{"formula": "tetragonal RhAl2", "sg": "I4/mmm, No. 139", "xc": "DFT-r2SCAN", "dNN(Rh–Al) [angstrom]": 2.61}